r²SCAN gives tetragonal Ti3VCN3 (space group P4mm) a calculated band gap of 0.00 eV.